DFT results

[r2SCAN+rVV10] hydrogenated amorphous silicon carbonitride (SiCN:H) with 39% H (modelled as Si36N22C28H54), one HF molecule (remark: not checked against measurements; the glass is a bond-switching model; for the intact gas, which may also react with the glass): solution energy at the lowest site (from the free gas, negative if bound, median over 5 cells) = -0.80 eV, solution energy at the lowest site with zero-point energy (from the free gas, negative if bound, median over 5 cells) = -0.76 eV
[rev-vdW-DF2 on r2SCAN+rVV10 geometries] hydrogenated amorphous silicon carbonitride (a-SiCN:H, 21 at.% H, Si₄₆N₃₂C₂₆H₂₈ cell), one H2 molecule (remark: not checked against measurements; the glass is a bond-switching model; for the intact gas, which may also react with the glass): solution energy at the lowest site (from the free gas, negative if bound, median over 5 cells) = -0.17 eV
[r2SCAN+rVV10] sp²-bonded amorphous phase of BN, one Ar atom (remark: not checked against measurements; the glass is a bond-switching model; in some cells counted from a lower form of the glass): solution energy at the lowest site (from the free gas, negative if bound, median over 5 cells) = -0.28 eV, solution energy at the lowest site with zero-point energy (from the free gas, negative if bound, median over 5 cells) = -0.26 eV
[PBE0-D3(BJ) on r2SCAN+rVV10 geometries] Si₃₀C₁₀O₅₅H₃₀ model of organosilicate glass (SiCOH) with a methyl-to-silicon ratio of 1:3, one HF molecule (remark: not checked against measurements; the glass is a bond-switching model): solution energy at the lowest site (from the free gas, negative if bound, median over 5 cells) = -0.48 eV
[PBE0-D3(BJ) on r2SCAN+rVV10 geometries] amorphous Si₄₂C₁₀O₆₄ cell representing H-free SiOC with 9 at.% C, one Xe atom (remark: not checked against measurements; the glass is a bond-switching model): solution energy at the lowest site (from the free gas, negative if bound, median over 5 cells) = -0.46 eV
[rev-vdW-DF2 on r2SCAN+rVV10 geometries] a-SiC:H (42 at.% H, Si₄₀C₄₄H₆₀), one triplet O2 molecule (remark: not checked against measurements; the glass is a bond-switching model; the search can miss sites where the gas takes an electron or reacts): solution energy at the lowest site (from the free gas, negative if bound, median over 5 cells) = -0.12 eV
[r2SCAN+rVV10] glassy InGaZnO₄, one H2 molecule (remark: not checked against measurements; a learned potential made the glass; for the intact gas, which may also react with the glass; in some cells the energy may include a settling of the glass): solution energy at the lowest site (from the free gas, negative if bound, median over 5 cells) = 0.19 eV, solution energy at the lowest site with zero-point energy (from the free gas, negative if bound, median over 5 cells) = 0.32 eV
[rev-vdW-DF2 on r2SCAN+rVV10 geometries] amorphous carbon hydrogenated to 36 at.% H (model composition C₉₆H₅₄), one Ar atom (remark: not checked against measurements; the glass is a bond-switching model): solution energy at the lowest site (from the free gas, negative if bound, median over 5 cells) = -0.24 eV